First-principles data

Mg2ZnHgSeTe3 in No. 39 by MACE-MPA-0 (machine-learned potential) -> aggregate shear-wave velocity VS 1.719 km s⁻¹, elastic-constant Debye temperature TD 180.3 K
alpha-Sr2CrO4 in I4/mmm, (001) surface, 12.5 Å film by GGA-PBE -> workfunction 2.2 eV
HfZrGe2O8 in P422, neutral Zr-on-Ge antisite, 24-atom cell, from the pure elements by SevenNet-0 (machine-learned potential) -> defect formation energy -4.3 eV
VNbO4 in I-4m2 by GGA-PBEsol -> DOS within ~0.4 eV of EF 0.529 states/eV per atom, DOS spin polarization near EF 86.62 %, maximum spin magnetic moment on a single atom 1.330 μB
α-Si3N4, neutral Si vacancy defect (site 2 of 2), supercell of 28 atoms, under nitrogen-rich conditions by LAK (remark: doubtful: it includes the strain energy of another functional's geometry) -> defect formation energy 8.4 eV
MgCu4Sn in F-43m, neutral Sn vacancy, 24-atom cell by WC -> DOS within ~0.4 eV of EF 0.316 states/eV per atom
HfZr3O8 in No. 25, neutral interstitial Cu, 24-atom cell, chemical potentials of the pure elements by WC (remark: doubtful: it includes the strain energy of another functional's geometry) -> defect formation energy 4.7 eV
CoTc3 in No. 221 by MACE-MPA-0 (machine-learned potential) -> V/N 13 Å3/atom
Ti4NbC2N3 in No. 160 by GGA-PBEsol -> DOS within ~0.4 eV of EF 0.371 states/eV per atom
Ag3AuHg4Te4I4 in No. 6 by PET-OMAD-S (machine-learned potential) -> polycrystalline shear modulus in the Voigt-Reuss-Hill approximation 7.22 GPa, VRH-averaged elastic modulus E 19.12 GPa, largest normal-mode wavenumber at the simulation cell's Brillouin-zone center 190.5 cm^-1
Pb4S3Se in No. 47 by GGA-PBEsol (remark: doubtful: the gap is so narrow that the bands may be crossed or inverted) -> calculated band gap Eg 0.1 eV
ScGaGeSiO7 in No. 1 by SevenNet-l3i5 (machine-learned potential) -> V/N 12 Å3/atom
Cd3Se2S in No. 36 by MACE-MPA-0 (machine-learned potential) -> V/N 29 Å3/atom
GaAl2Bi3(010) slab in No. 44, 6.7-Å-thick slab by r²SCAN -> workfunction 4.4 eV
WMoS4 in No. 8, isolated sheet, 2L by HSE06@PBE (remark: doubtful) -> CBM depth below vacuum 3.7 eV
In4PAs2Sb in No. 160, neutral P-on-Sb antisite, 32-atom cell, chemical potentials of the pure elements by GGA-PBEsol -> defect formation energy -0.4 eV